Computed values

Crystal	Space group	Method	Remark	Result
orthorhombic Gd2RuB6	Pbam	r2SCAN	-	bulk elastic modulus 199 GPa
CsUV3O11	P21/c	r2SCAN+rVV10 shifted to the HSE06 gap	-	threshold energy for direct absorption of 1 per micrometer 3.38 eV; calculated energy difference ΔE (absorption onset minus band gap) 0.00 eV; threshold energy for direct absorption of 10 per micrometer 3.47 eV; α_dir(589 nm) 0.00 per μm; ideal PCE at 0.5 μm absorber thickness (direct transitions only) 1.8 %
Li3CeU3Se8	R-3m	r2SCAN+rVV10	-	magnetic moment at the Ce site 0.90 μ_B; magnetic moment at the U site 2.45 μ_B
tetragonal MgCd4O5	I4/m	r2SCAN	-	11 component of the elastic stiffness tensor in Voigt notation 222 GPa; 12 component of the elastic stiffness tensor in Voigt notation 111 GPa; 13 component of the elastic stiffness tensor in Voigt notation 113 GPa; 33 component of the elastic stiffness tensor in Voigt notation 227 GPa; 44 component of the elastic stiffness tensor in Voigt notation 63.1 GPa; 66 component of the elastic stiffness tensor in Voigt notation 62.9 GPa
ZrRhIn	Pnma	r2SCAN	-	n(Zr 4d) per atom summed over filled states 2.9; Zr 4d-band center vs. EF (occupied states) -2.38 eV; n(Rh 4d) per atom summed over filled states 8.3; Rh 4d-band center vs. EF (occupied states) -2.92 eV; n(In 5s) per atom summed over filled states 1.1; In 5s-band center vs. EF (occupied states) -6.44 eV
tetragonal NiRh4ZnGa2	P4/mmm	r2SCAN	metallic, and in good metals electrons carry most of the heat	bulk/shear modulus ratio 2.23; longitudinal sound velocity 5.68 km s⁻¹; transverse speed of sound 3.01 km s⁻¹; average sound velocity 3.36 km s⁻¹; Debye temp. 424 K; minimum lattice thermal conductivity κ_min 1.2 W m⁻¹ K⁻¹
monoclinic Ca4SiI4	C2/m	r2SCAN+rVV10	-	conduction-band effective mass 0.51 m_0
Ca2Cu15Zn2	R-3m	r2SCAN	-	absolute value of eQV_zz/h at the zinc nucleus 7.81 MHz; highest nuclear quadrupole resonance frequency of zinc 2.34 MHz
orthorhombic BaCu3In3	Pmmn	r2SCAN	-	imaginary part of the interband dielectric function at 0.5 eV 106; imaginary part of the interband dielectric function at 0.75 eV 71; imaginary part of the interband dielectric function at 1 eV 49; imaginary part of the interband dielectric function at 1.25 eV 35; imaginary part of the interband dielectric function at 1.5 eV 26; imaginary part of the interband dielectric function at 2 eV 12
monoclinic Ag2In8Ga	C2/m	r2SCAN	-	11 component of the elastic stiffness tensor in Voigt notation 51.5 GPa; 12 component of the elastic stiffness tensor in Voigt notation 40.1 GPa; 13 component of the elastic stiffness tensor in Voigt notation 47.4 GPa; 22 component of the elastic stiffness tensor in Voigt notation 56.1 GPa; 23 component of the elastic stiffness tensor in Voigt notation 35.8 GPa; 33 component of the elastic stiffness tensor in Voigt notation 61.8 GPa
rhombohedral K2Co(OH)6	R-3	r2SCAN+U	-	magnetic moment 0.00 μ_B/atom
trigonal SrCuTeO6	P312	HSE06	-	calculated band-gap energy 1.64 eV
tetragonal Cs2PbCl2F2	I4/mmm	r2SCAN+rVV10	-	conduction-band effective mass 0.65 m_0
Rb2AsF5	Cmcm	r2SCAN+SOC	-	bandgap (r2SCAN, SOC included) 5.68 eV
monoclinic TlGaGeF6	C2	r2SCAN	-	energy above the convex hull 115 meV atom⁻¹; E_coh 3.97 eV per atom; mass per unit volume 4.80 g/cm³; energy of formation including the spin-orbit interaction -2.383 eV per atom
Sr2(CO3)2Cl	C2/m	r2SCAN	-	Js 0.073 T; degree of spin polarisation at the Fermi energy -100 %